Relaxed structures from a DFT study of these cases:
- the reaction Ti(dmae)* + Hdmae(g) → Ti(dmae)2* + H* (on O) (dmae = 2-dimethylaminoethoxide) at a top Ti atom (originally bonded to 5 O) on bare anatase TiO2(101)
- a top Ti atom (originally bonded to 5 O) carrying 1 dmae (the surface has 1 H on its O atoms; dmae = 2-dimethylaminoethoxide) on bare anatase TiO2(101)
- a top Ti atom (originally bonded to 5 O) carrying 2 dmae (the surface has 2 H on its O atoms; dmae = 2-dimethylaminoethoxide) on bare anatase TiO2(101)

They can include metastable forms and reference structures, such as a clean host or a free molecule. Learned potentials proposed many of the starting structures, and made any amorphous part.

A slab (C8H22N2O130Ti64), relaxed in r2SCAN+rVV10 with the first 48 atoms held:
226
Lattice="12.7285 0 0 -3.7716 12.1569 0 0 0 32.5" pbc="T T F"
O 11.499 0.903 6
O 6.255 2.423 6
O 1.01 3.942 6
O 8.494 5.462 6
O 3.249 6.982 6
O -1.995 8.501 6
O 5.488 10.021 6
O 0.244 11.54 6
O 8.688 0.63 6.66
O 3.443 2.15 6.66
O 10.927 3.67 6.66
O 5.682 5.189 6.66
O 0.438 6.709 6.66
O 7.922 8.229 6.66
O 2.677 9.748 6.66
O -2.568 11.268 6.66
Ti 2.732 0.33 6.878
Ti 10.216 1.849 6.878
Ti 4.971 3.369 6.878
Ti -0.273 4.889 6.878
Ti 7.211 6.408 6.878
Ti 1.966 7.928 6.878
Ti 9.45 9.448 6.878
Ti 4.205 10.967 6.878
Ti 12.449 0.203 7.408
O 1.151 1.494 7.402
Ti 7.205 1.722 7.408
O 8.635 3.014 7.402
Ti 1.96 3.242 7.408
O 3.39 4.533 7.402
Ti 9.444 4.762 7.408
O -1.854 6.053 7.402
Ti 4.199 6.281 7.408
O 5.63 7.573 7.402
Ti -1.045 7.801 7.408
O 0.385 9.092 7.402
Ti 6.439 9.32 7.408
O 7.869 10.612 7.402
Ti 1.194 10.84 7.408
O 2.624 12.132 7.402
O 10.98 1.286 8.378
O 5.735 2.806 8.378
O 0.491 4.326 8.378
O 7.974 5.845 8.378
O 2.73 7.365 8.378
O -2.515 8.884 8.378
O 4.969 10.404 8.378
O -0.276 11.924 8.378
O 2.301 2.992 9.447
O 9.789 4.51 9.45
O -3.712 12.109 9.447
O 7.553 1.464 9.462
O 4.54 6.031 9.452
O -0.698 7.545 9.457
O 6.779 9.069 9.452
O 1.544 10.587 9.46
Ti 11.382 0.989 10.319
Ti 6.149 2.493 10.322
Ti 0.894 4.028 10.32
Ti 8.378 5.552 10.323
Ti 3.124 7.075 10.306
Ti -2.098 8.579 10.316
Ti 5.374 10.112 10.322
Ti 0.148 11.609 10.301
O 4.704 1.221 10.382
O -0.55 2.748 10.378
O 6.935 4.263 10.38
O 1.693 5.786 10.38
O 9.179 7.303 10.384
O 3.933 8.824 10.386
O -1.31 10.34 10.378
O 6.17 11.865 10.383
O 2.371 0.595 10.914
O 9.857 2.113 10.939
O 4.614 3.63 10.924
O -0.631 5.152 10.943
O 6.852 6.671 10.929
O 1.61 8.19 10.937
O 9.091 9.71 10.92
Ti 8.435 0.821 11.024
Ti 3.185 2.33 10.981
Ti 10.666 3.862 10.987
Ti 5.429 5.366 10.981
Ti 0.185 6.893 11.02
Ti 7.668 8.424 10.987
O 3.852 11.232 10.954
Ti -2.818 11.458 10.98
Ti 2.438 9.928 11.05
O 12.23 0.361 11.844
O 1.75 3.406 11.842
O 9.227 4.912 11.844
O 3.98 6.446 11.846
O -1.253 7.955 11.847
O 6.227 9.485 11.849
O 0.973 10.998 11.844
O 7.002 1.879 11.855
O 3.513 2.098 12.94
O -2.501 11.211 12.933
O 8.785 0.576 13.005
O 10.996 3.605 12.959
O 5.744 5.137 12.954
O 0.53 6.651 12.982
O 7.989 8.178 12.953
O 2.746 9.693 12.985
Ti 4.279 6.226 13.75
Ti 12.564 0.116 13.793
Ti 7.346 1.598 13.82
Ti 2.084 3.159 13.796
Ti 9.569 4.678 13.813
Ti -0.901 7.694 13.801
Ti 6.556 9.247 13.802
Ti 1.341 10.729 13.759
O 5.904 0.338 13.853
O 0.65 1.865 13.865
O 8.136 3.373 13.88
O 2.899 4.903 13.889
O 10.376 6.416 13.856
O 5.126 7.95 13.887
O -0.098 9.446 13.872
O 7.372 10.981 13.897
O 5.811 2.745 14.403
O 0.572 4.267 14.413
Ti 6.624 4.475 14.446
O 8.053 5.782 14.414
O -2.436 8.824 14.391
Ti -1.621 10.579 14.442
O -0.207 11.871 14.374
O 11.067 1.223 14.474
Ti 4.374 1.448 14.454
Ti -0.871 2.986 14.476
O 2.806 7.302 14.464
Ti 8.863 7.548 14.463
O 5.061 10.355 14.452
Ti 1.374 6.008 14.577
Ti 5.86 12.096 14.595
Ti 3.666 9.038 14.659
O 2.978 2.519 15.336
O 5.201 5.589 15.345
O -3.045 11.619 15.32
O 8.181 0.965 15.39
O 10.441 4.037 15.354
O -0.075 7.04 15.358
O 7.432 8.575 15.353
O 2.161 10.171 15.37
O 4.77 1.154 16.392
O -0.466 2.753 16.416
O 6.958 4.213 16.409
O 9.248 7.266 16.402
O -1.25 10.297 16.378
O 1.722 5.696 16.504
O 3.947 8.855 16.477
O 6.227 11.8 16.549
Ti 5.397 5.441 17.216
Ti 2.546 9.812 17.219
O 1.858 1 17.323
Ti 3.297 2.283 17.344
Ti 7.751 8.374 17.346
O 1.055 8.583 17.291
Ti -2.722 11.401 17.313
Ti 8.546 0.698 17.424
O 9.303 2.52 17.378
Ti 10.777 3.811 17.392
O 4.102 4.028 17.412
O -1.154 5.532 17.43
Ti 0.298 6.835 17.376
O 8.576 10.113 17.409
O 6.301 7.106 17.509
O 3.358 11.563 17.505
Ti 7.772 3.617 17.85
Ti 5.507 0.577 17.896
Ti 0.3 2.156 17.891
Ti 9.998 6.717 17.907
Ti -0.479 9.75 17.879
O 12.323 0.347 18.097
O 7.024 1.85 18.136
O 9.27 4.877 18.134
Ti 2.531 5.198 18.126
O 4.002 6.412 18.096
O -1.209 7.936 18.145
O 1.038 10.936 18.141
O 1.826 3.33 18.198
Ti 7.04 11.261 18.164
O 6.373 9.436 18.281
O -1.748 10.746 18.744
O 4.223 1.527 18.764
O 11.718 3.07 18.798
O 6.49 4.679 18.824
O 1.204 6.244 18.842
O 8.707 7.639 18.782
O 9.462 0.132 18.891
Ti 5.058 8.096 18.852
O 3.233 8.942 18.877
H 6.425 5.475 19.432
H 3.272 9.47 19.688
O 5.699 6.754 20.054
H 4.794 3.812 20.219
H -3.111 10.483 20.299
H 0.084 0.511 20.426
H 3.349 2.836 20.433
O 4.965 9.145 20.435
H 8.464 9.167 20.417
H 1.183 3.805 20.543
N 2.99 4.896 20.469
N 7.625 11.114 20.512
H 11.129 1.053 20.612
H 2.999 6.986 20.667
C 3.853 3.74 20.76
C 8.71 10.155 20.796
C 11.861 0.302 20.909
H 1.039 5.505 20.994
C 1.667 4.623 21.074
C 3.504 6.133 21.129
H 5.658 11.51 21.123
C 5.011 6.37 21.222
H 6.734 8.665 21.378
C 5.921 9.4 21.414
C 6.462 10.822 21.391
H 5.505 5.476 21.618
H 4.045 3.666 21.84
H 8.888 10.101 21.88
H 12.009 0.339 21.996
H 5.119 7.152 21.98
H 1.794 4.35 22.129
H 3.176 6.096 22.179
H 5.438 9.291 22.397
H 6.781 11.051 22.419

A slab (C8H22N2O130Ti64), relaxed in r2SCAN+rVV10 with the first 48 atoms held:
226
Lattice="12.7285 0 0 -3.7716 12.1569 0 0 0 32.5" pbc="T T F"
O 11.499 0.903 6
O 6.255 2.423 6
O 1.01 3.942 6
O 8.494 5.462 6
O 3.249 6.982 6
O -1.995 8.501 6
O 5.488 10.021 6
O 0.244 11.54 6
O 8.688 0.63 6.66
O 3.443 2.15 6.66
O 10.927 3.67 6.66
O 5.682 5.189 6.66
O 0.438 6.709 6.66
O 7.922 8.229 6.66
O 2.677 9.748 6.66
O -2.568 11.268 6.66
Ti 2.732 0.33 6.878
Ti 10.216 1.849 6.878
Ti 4.971 3.369 6.878
Ti -0.273 4.889 6.878
Ti 7.211 6.408 6.878
Ti 1.966 7.928 6.878
Ti 9.45 9.448 6.878
Ti 4.205 10.967 6.878
Ti 12.449 0.203 7.408
O 1.151 1.494 7.402
Ti 7.205 1.722 7.408
O 8.635 3.014 7.402
Ti 1.96 3.242 7.408
O 3.39 4.533 7.402
Ti 9.444 4.762 7.408
O -1.854 6.053 7.402
Ti 4.199 6.281 7.408
O 5.63 7.573 7.402
Ti -1.045 7.801 7.408
O 0.385 9.092 7.402
Ti 6.439 9.32 7.408
O 7.869 10.612 7.402
Ti 1.194 10.84 7.408
O 2.624 12.132 7.402
O 10.98 1.286 8.378
O 5.735 2.806 8.378
O 0.491 4.326 8.378
O 7.974 5.845 8.378
O 2.73 7.365 8.378
O -2.515 8.884 8.378
O 4.969 10.404 8.378
O -0.276 11.924 8.378
O 2.3 2.991 9.449
O 9.789 4.509 9.448
O 4.54 6.03 9.448
O -3.711 12.109 9.448
O 7.553 1.464 9.462
O -0.697 7.547 9.456
O 6.779 9.069 9.451
O 1.543 10.587 9.461
Ti 11.383 0.988 10.32
Ti 6.148 2.491 10.322
Ti 0.896 4.027 10.321
Ti 8.379 5.551 10.322
Ti 3.123 7.077 10.305
Ti -2.099 8.58 10.316
Ti 5.373 10.112 10.322
Ti 0.147 11.61 10.303
O 4.702 1.221 10.382
O -0.548 2.747 10.378
O 6.937 4.261 10.38
O 1.694 5.786 10.379
O 9.179 7.303 10.383
O 3.932 8.825 10.386
O -1.311 10.341 10.379
O 6.17 11.865 10.383
O 2.37 0.595 10.919
O 9.858 2.113 10.941
O 4.613 3.629 10.922
O -0.631 5.152 10.939
O 6.853 6.671 10.926
O 1.61 8.191 10.939
O 9.091 9.71 10.921
Ti 8.436 0.821 11.025
Ti 3.184 2.331 10.986
Ti 10.667 3.861 10.985
Ti 5.43 5.365 10.975
Ti 0.185 6.893 11.017
Ti 7.668 8.424 10.986
Ti 2.436 9.931 11.05
O 3.852 11.232 10.952
Ti -2.819 11.459 10.984
O 12.23 0.361 11.846
O 1.75 3.407 11.845
O 9.23 4.913 11.843
O 3.983 6.446 11.841
O -1.253 7.953 11.847
O 6.228 9.486 11.849
O 0.972 11 11.845
O 7 1.873 11.855
O 3.513 2.097 12.947
O 5.743 5.135 12.944
O -2.503 11.209 12.94
O 8.785 0.572 13.006
O 11.005 3.608 12.957
O 0.528 6.647 12.98
O 7.99 8.178 12.952
O 2.745 9.7 12.984
Ti 4.283 6.228 13.743
Ti 12.566 0.114 13.799
Ti 7.346 1.592 13.82
Ti 2.086 3.16 13.803
Ti 9.572 4.676 13.81
Ti -0.903 7.696 13.799
Ti 6.558 9.247 13.803
Ti 1.34 10.729 13.765
O 5.904 0.335 13.863
O 0.651 1.866 13.864
O 8.137 3.369 13.869
O 2.9 4.904 13.885
O 10.379 6.414 13.86
O 5.129 7.95 13.883
O -0.102 9.447 13.87
O 7.375 10.98 13.9
O 5.81 2.741 14.402
O 0.577 4.267 14.436
Ti 6.627 4.47 14.43
O 8.054 5.78 14.404
O 2.807 7.306 14.44
O -2.435 8.822 14.396
Ti -1.622 10.579 14.45
O -0.209 11.872 14.378
O 11.066 1.222 14.471
Ti 4.372 1.448 14.463
Ti -0.869 2.985 14.475
Ti 8.861 7.546 14.462
O 5.063 10.354 14.453
Ti 1.38 6.012 14.567
Ti 5.862 12.095 14.598
Ti 3.662 9.039 14.651
O 2.978 2.52 15.343
O 10.437 4.027 15.35
O 5.203 5.587 15.334
O -3.043 11.625 15.33
O 8.185 0.964 15.391
O -0.066 7.045 15.356
O 7.434 8.577 15.352
O 2.151 10.164 15.374
O 4.759 1.149 16.409
O -0.475 2.728 16.416
O 6.961 4.205 16.384
O 9.24 7.261 16.401
O -1.245 10.299 16.385
O 1.765 5.741 16.499
O 3.937 8.846 16.463
O 6.23 11.792 16.557
Ti 5.418 5.423 17.199
Ti 2.557 9.807 17.226
Ti 7.755 8.376 17.348
O 1.068 8.575 17.331
Ti -2.721 11.401 17.328
Ti 8.545 0.688 17.425
O 1.866 0.997 17.354
Ti 3.299 2.298 17.359
O 9.319 2.502 17.383
Ti 10.778 3.802 17.389
O 4.109 4.041 17.409
O -1.162 5.53 17.394
Ti 0.286 6.828 17.366
O 8.57 10.113 17.411
O 6.309 7.098 17.49
O 3.346 11.566 17.499
Ti 7.777 3.607 17.829
Ti 5.497 0.583 17.915
Ti 0.301 2.153 17.894
Ti 9.995 6.709 17.901
Ti -0.475 9.748 17.884
O 12.323 0.34 18.124
O 7.029 1.847 18.128
O 9.276 4.869 18.124
Ti 2.532 5.216 18.117
O 4.025 6.413 18.128
O -1.212 7.928 18.135
O 1.823 3.354 18.152
O 1.032 10.944 18.154
Ti 7.032 11.248 18.179
O 6.371 9.419 18.305
O 4.24 1.582 18.79
O 11.732 3.083 18.8
O 6.525 4.671 18.784
O 1.143 6.161 18.833
O 8.711 7.64 18.781
O -1.752 10.731 18.752
O 9.443 0.107 18.899
Ti 5.088 8.031 18.87
O 3.293 8.964 18.874
H 6.451 5.509 19.38
H 3.332 9.481 19.691
O 5.841 6.675 20.025
H 4.915 4.155 20.398
H 8.586 9.232 20.403
H -3.098 10.641 20.354
H -0.084 0.61 20.461
O 4.99 8.993 20.494
N 7.589 11.101 20.539
H 2.798 2.935 20.565
H 1.273 3.851 20.63
N 3.013 5.035 20.57
H 10.928 1.009 20.672
C 8.742 10.224 20.819
H 2.752 7.116 20.867
C 11.72 0.317 20.952
C 2.301 3.81 20.986
C 4.42 4.885 21.041
H 1.309 6.137 21.094
C 5.284 6.141 21.205
H 5.598 11.346 21.152
C 2.381 6.171 21.262
H 6.854 8.576 21.27
C 6.006 9.255 21.414
C 6.448 10.713 21.413
H 4.738 6.919 21.744
H 6.121 5.833 21.846
H 8.903 10.149 21.905
H 11.877 0.351 22.038
H 2.301 3.729 22.082
H 4.374 4.453 22.054
H 2.585 6.117 22.341
H 5.61 9.056 22.42
H 6.751 10.957 22.442

A slab (C8H22N2O130Ti64), relaxed in r2SCAN+rVV10 with the first 48 atoms held:
226
Lattice="12.7285 0 0 -3.7716 12.1569 0 0 0 32.5" pbc="T T F"
O 11.499 0.903 6
O 6.255 2.423 6
O 1.01 3.942 6
O 8.494 5.462 6
O 3.249 6.982 6
O -1.995 8.501 6
O 5.488 10.021 6
O 0.244 11.54 6
O 8.688 0.63 6.66
O 3.443 2.15 6.66
O 10.927 3.67 6.66
O 5.682 5.189 6.66
O 0.438 6.709 6.66
O 7.922 8.229 6.66
O 2.677 9.748 6.66
O -2.568 11.268 6.66
Ti 2.732 0.33 6.878
Ti 10.216 1.849 6.878
Ti 4.971 3.369 6.878
Ti -0.273 4.889 6.878
Ti 7.211 6.408 6.878
Ti 1.966 7.928 6.878
Ti 9.45 9.448 6.878
Ti 4.205 10.967 6.878
Ti 12.449 0.203 7.408
O 1.151 1.494 7.402
Ti 7.205 1.722 7.408
O 8.635 3.014 7.402
Ti 1.96 3.242 7.408
O 3.39 4.533 7.402
Ti 9.444 4.762 7.408
O -1.854 6.053 7.402
Ti 4.199 6.281 7.408
O 5.63 7.573 7.402
Ti -1.045 7.801 7.408
O 0.385 9.092 7.402
Ti 6.439 9.32 7.408
O 7.869 10.612 7.402
Ti 1.194 10.84 7.408
O 2.624 12.132 7.402
O 10.98 1.286 8.378
O 5.735 2.806 8.378
O 0.491 4.326 8.378
O 7.974 5.845 8.378
O 2.73 7.365 8.378
O -2.515 8.884 8.378
O 4.969 10.404 8.378
O -0.276 11.924 8.378
O 2.3 2.992 9.445
O -3.713 12.109 9.445
O 7.552 1.464 9.463
O 9.79 4.511 9.45
O 4.539 6.031 9.454
O -0.697 7.545 9.456
O 6.779 9.07 9.45
O 1.545 10.588 9.466
Ti 11.381 0.989 10.317
Ti 6.148 2.491 10.322
Ti 0.894 4.028 10.319
Ti 8.377 5.551 10.323
Ti 3.126 7.077 10.306
Ti -2.098 8.58 10.315
Ti 5.373 10.113 10.32
Ti 0.154 11.605 10.304
O 4.704 1.218 10.383
O -0.55 2.749 10.378
O 6.934 4.263 10.381
O 1.694 5.786 10.38
O 9.18 7.302 10.383
O 3.933 8.826 10.387
O -1.308 10.339 10.378
O 6.169 11.865 10.383
O 2.37 0.595 10.911
O 9.856 2.114 10.935
O 4.612 3.63 10.923
O -0.63 5.152 10.948
O 6.852 6.671 10.926
O 1.61 8.192 10.939
O 9.092 9.71 10.918
Ti 8.435 0.822 11.026
Ti 3.184 2.328 10.979
Ti 10.665 3.862 10.988
Ti 5.429 5.364 10.983
Ti 0.187 6.894 11.017
Ti 7.67 8.422 10.984
O 3.853 11.231 10.959
Ti -2.817 11.459 10.977
Ti 2.44 9.928 11.064
O 12.23 0.362 11.841
O 1.752 3.404 11.839
O 9.224 4.912 11.844
O 3.98 6.452 11.85
O -1.251 7.954 11.846
O 6.227 9.482 11.846
O 6.998 1.876 11.855
O 0.972 10.994 11.853
O 3.511 2.093 12.94
O 7.988 8.176 12.948
O -2.5 11.214 12.93
O 8.786 0.585 13.003
O 10.989 3.601 12.959
O 5.743 5.14 12.951
O 0.539 6.66 12.982
O 2.749 9.691 12.998
Ti 12.562 0.119 13.79
Ti 7.342 1.595 13.821
Ti 2.083 3.158 13.792
Ti 9.567 4.679 13.813
Ti 4.28 6.233 13.753
O 10.374 6.416 13.849
Ti -0.905 7.697 13.795
Ti 6.556 9.25 13.793
Ti 1.349 10.718 13.772
O 5.903 0.329 13.862
O 0.649 1.867 13.863
O 8.137 3.369 13.884
O 2.895 4.908 13.883
O 5.127 7.949 13.9
O -0.099 9.444 13.877
O 7.372 10.982 13.893
O 5.808 2.742 14.395
O 0.568 4.268 14.394
Ti 6.622 4.47 14.44
O 8.051 5.781 14.411
O -2.438 8.824 14.383
O 5.06 10.361 14.428
Ti -1.624 10.582 14.438
O -0.207 11.868 14.385
O 11.066 1.225 14.474
Ti 4.37 1.444 14.455
Ti -0.871 2.989 14.474
O 2.817 7.299 14.512
Ti 8.861 7.547 14.46
Ti 1.375 6.005 14.569
Ti 5.859 12.096 14.593
Ti 3.677 9.043 14.696
O 2.975 2.518 15.333
O 5.197 5.576 15.337
O 7.434 8.578 15.346
O -3.051 11.623 15.314
O 8.169 0.956 15.391
O 10.446 4.049 15.356
O -0.083 7.034 15.355
O 2.16 10.146 15.39
O 4.773 1.164 16.398
O -0.463 2.763 16.414
O 6.956 4.206 16.406
O 9.249 7.263 16.397
O -1.274 10.294 16.376
O 1.679 5.652 16.499
O 4.014 8.94 16.506
O 6.214 11.797 16.537
Ti 5.402 5.446 17.207
O 1.018 8.603 17.248
O 1.852 1.001 17.32
Ti 3.294 2.276 17.342
Ti 7.731 8.367 17.336
Ti 2.541 9.828 17.255
Ti -2.737 11.399 17.308
Ti 8.546 0.705 17.423
O 9.299 2.524 17.365
Ti 10.776 3.812 17.394
O 4.089 4.02 17.41
Ti 0.281 6.849 17.351
O 8.568 10.112 17.403
O -1.144 5.531 17.465
O 6.289 7.103 17.48
O 3.358 11.551 17.55
Ti 7.77 3.618 17.847
Ti 5.501 0.581 17.907
Ti 0.296 2.152 17.887
Ti 9.987 6.719 17.909
Ti -0.499 9.758 17.875
O 12.312 0.349 18.082
O 7.023 1.855 18.135
O 9.268 4.876 18.13
Ti 2.532 5.18 18.098
O 3.988 6.394 18.051
O -1.219 7.938 18.146
O 1.013 10.95 18.114
Ti 7.036 11.256 18.148
O 1.816 3.329 18.207
O 6.361 9.439 18.247
O -1.77 10.75 18.745
O 4.217 1.526 18.771
O 11.708 3.059 18.797
O 6.487 4.69 18.821
O 1.298 6.382 18.813
O 8.688 7.629 18.774
Ti 4.987 8.142 18.816
O 3.044 8.729 18.837
O 9.475 0.156 18.877
H 2.44 7.961 18.855
H 6.429 5.494 19.413
O 5.644 6.799 20.012
H 4.767 3.822 20.224
O 4.896 9.205 20.322
H -3.177 10.366 20.273
H 0.124 0.428 20.419
H 3.317 2.85 20.423
H 8.332 9.111 20.416
H 1.154 3.83 20.509
N 2.967 4.914 20.455
N 7.593 11.098 20.481
H 11.192 1.047 20.584
H 2.951 7 20.734
C 3.82 3.753 20.754
C 8.629 10.091 20.778
C 11.885 0.263 20.888
H 1.011 5.536 20.943
C 1.633 4.65 21.04
C 3.483 6.135 21.138
H 5.634 11.583 21.052
C 4.986 6.402 21.192
C 5.8 9.464 21.349
C 6.399 10.86 21.335
H 6.588 8.701 21.385
H 5.505 5.516 21.577
H 4.002 3.679 21.836
H 8.808 10.045 21.862
H 12.019 0.289 21.977
H 5.093 7.182 21.953
H 1.739 4.386 22.1
H 3.191 6.056 22.197
H 5.248 9.4 22.299
H 6.706 11.07 22.371

A slab (C8H22N2O130Ti64), relaxed in r2SCAN+rVV10 with the first 48 atoms held:
226
Lattice="12.7285 0 0 -3.7716 12.1569 0 0 0 32.5" pbc="T T F"
O 11.499 0.903 6
O 6.255 2.423 6
O 1.01 3.942 6
O 8.494 5.462 6
O 3.249 6.982 6
O -1.995 8.501 6
O 5.488 10.021 6
O 0.244 11.54 6
O 8.688 0.63 6.66
O 3.443 2.15 6.66
O 10.927 3.67 6.66
O 5.682 5.189 6.66
O 0.438 6.709 6.66
O 7.922 8.229 6.66
O 2.677 9.748 6.66
O -2.568 11.268 6.66
Ti 2.732 0.33 6.878
Ti 10.216 1.849 6.878
Ti 4.971 3.369 6.878
Ti -0.273 4.889 6.878
Ti 7.211 6.408 6.878
Ti 1.966 7.928 6.878
Ti 9.45 9.448 6.878
Ti 4.205 10.967 6.878
Ti 12.449 0.203 7.408
O 1.151 1.494 7.402
Ti 7.205 1.722 7.408
O 8.635 3.014 7.402
Ti 1.96 3.242 7.408
O 3.39 4.533 7.402
Ti 9.444 4.762 7.408
O -1.854 6.053 7.402
Ti 4.199 6.281 7.408
O 5.63 7.573 7.402
Ti -1.045 7.801 7.408
O 0.385 9.092 7.402
Ti 6.439 9.32 7.408
O 7.869 10.612 7.402
Ti 1.194 10.84 7.408
O 2.624 12.132 7.402
O 10.98 1.286 8.378
O 5.735 2.806 8.378
O 0.491 4.326 8.378
O 7.974 5.845 8.378
O 2.73 7.365 8.378
O -2.515 8.884 8.378
O 4.969 10.404 8.378
O -0.276 11.924 8.378
O 9.785 4.51 9.443
O -0.703 7.552 9.445
O 7.549 1.471 9.457
O 2.308 2.984 9.462
O 4.537 6.026 9.451
O 6.78 9.073 9.451
O 1.541 10.586 9.466
O -3.701 12.108 9.459
Ti 11.399 0.982 10.318
Ti 6.145 2.501 10.314
Ti 0.909 4.014 10.305
Ti 8.373 5.548 10.317
Ti 3.129 7.069 10.321
Ti -2.115 8.594 10.317
Ti 5.369 10.114 10.318
Ti 0.14 11.615 10.302
O 4.7 1.221 10.385
O -0.543 2.745 10.377
O 6.931 4.265 10.381
O 1.693 5.781 10.38
O 9.169 7.31 10.377
O 3.928 8.828 10.38
O -1.308 10.345 10.385
O 6.174 11.864 10.385
O 2.378 0.592 10.944
O 9.859 2.114 10.928
O 4.611 3.629 10.939
O -0.633 5.153 10.922
O 6.848 6.672 10.931
O 1.608 8.192 10.936
O 9.092 9.715 10.934
O 3.848 11.232 10.938
Ti 8.445 0.822 11.014
Ti 3.201 2.323 11.035
Ti 10.671 3.862 10.98
Ti 5.418 5.376 10.99
Ti 0.176 6.891 10.981
Ti 7.662 8.419 10.988
Ti 2.439 9.925 11.038
Ti -2.815 11.46 11.023
O 6.982 1.872 11.849
O 1.745 3.391 11.848
O 9.229 4.918 11.832
O 3.987 6.459 11.846
O -1.263 7.96 11.837
O 6.206 9.477 11.848
O 12.241 0.364 11.85
O 0.982 11.005 11.854
O 10.992 3.617 12.944
O 0.512 6.668 12.94
O 7.983 8.193 12.945
O 8.761 0.57 12.969
O 3.52 2.09 13.006
O 5.734 5.136 12.952
O 2.759 9.702 13.005
O -2.488 11.215 12.985
Ti 12.589 0.111 13.808
Ti 7.324 1.63 13.787
Ti 2.084 3.141 13.764
Ti 9.553 4.675 13.794
O 2.873 4.91 13.845
Ti 4.296 6.203 13.807
O 10.364 6.427 13.848
Ti -0.94 7.729 13.788
Ti 6.539 9.262 13.794
Ti 1.303 10.75 13.752
O 5.881 0.346 13.912
O 0.657 1.862 13.88
O 8.118 3.384 13.856
O 5.116 7.954 13.918
O -0.125 9.471 13.871
O 7.362 10.99 13.868
O 11.058 1.241 14.409
O 0.55 4.273 14.393
O 8.034 5.797 14.365
O -2.44 8.827 14.429
O 5.811 2.745 14.469
Ti -0.883 2.997 14.473
Ti 6.595 4.502 14.465
Ti 1.351 6.013 14.456
O 2.802 7.312 14.462
Ti 8.844 7.541 14.451
O 5.05 10.354 14.484
O -0.206 11.869 14.469
Ti 5.873 12.114 14.543
Ti 4.404 1.434 14.623
Ti 3.639 9.042 14.627
Ti -1.628 10.582 14.57
O 8.193 1.002 15.333
O 10.426 4.034 15.331
O 5.156 5.535 15.339
O -0.068 7.066 15.323
O 7.435 8.612 15.33
O 2.92 2.552 15.376
O 2.127 10.118 15.357
O -3.077 11.628 15.366
O -0.501 2.714 16.425
O 7.017 4.333 16.398
O 1.709 5.715 16.398
O 9.173 7.24 16.386
O -1.284 10.291 16.491
O 6.262 11.909 16.475
O 4.676 1.218 16.555
O 3.904 8.86 16.57
Ti 3.241 2.291 17.248
Ti 2.412 9.896 17.214
Ti 8.525 0.806 17.302
O -1.2 5.549 17.338
Ti 0.219 6.832 17.318
Ti 7.699 8.419 17.306
O 1.823 0.993 17.37
O 9.34 2.538 17.371
Ti 10.768 3.801 17.386
O 4.059 4.018 17.392
Ti 5.472 5.337 17.359
O 6.234 7.109 17.378
O 1.02 8.578 17.362
O 8.541 10.129 17.423
Ti -2.732 11.383 17.378
O 3.263 11.659 17.362
Ti 0.26 2.143 17.923
Ti 7.743 3.717 17.888
Ti 2.455 5.171 17.907
Ti 9.929 6.714 17.892
O 7.037 1.932 17.996
O 6.238 9.514 18.023
O 3.966 6.377 18.146
O -1.262 7.901 18.106
Ti -0.495 9.722 18.092
O 0.994 10.964 18.131
Ti 6.958 11.292 18.097
O 12.288 0.348 18.208
Ti 5.656 0.547 18.208
O 1.78 3.357 18.171
O 9.281 4.896 18.185
Ti 4.796 8.151 18.258
O 9.311 0.094 18.797
O 11.706 3.11 18.809
O 6.428 4.625 18.772
O 1.149 6.116 18.766
O 8.649 7.684 18.753
O -1.829 10.731 18.84
O 4.1 1.615 18.918
O 3.201 9.194 18.915
H 4.223 2.056 19.762
O 6.179 0.428 19.995
O 5.356 8.039 19.966
H 7.122 0.587 20.125
H 1.485 7.665 20.111
C 2.73 9.405 20.245
H 8.818 9.496 20.173
N 0.145 9.266 20.348
H 2.613 10.479 20.403
N 7.28 10.929 20.436
H -0.724 7.349 20.491
H -3.37 11.134 20.501
H 11.639 0.793 20.581
H 7.287 8.253 20.557
C 1.472 8.635 20.606
H -1.86 8.704 20.674
H 5.256 10.464 20.671
H 0.737 11.272 20.704
C 8.611 10.389 20.758
C -0.861 8.343 20.912
C 6.287 8.568 20.867
H 3.512 9.033 20.91
H 9.944 0.488 20.963
H -0.968 10.917 21.009
C 10.954 0.104 21.071
C 6.209 10.093 21.051
C 0.046 10.534 21.1
H 1.522 8.456 21.692
H 6.088 8.105 21.84
H 8.681 10.16 21.831
H -0.745 8.286 22.003
H 11.209 0.025 22.135
H 6.238 10.299 22.131
H 0.276 10.353 22.158
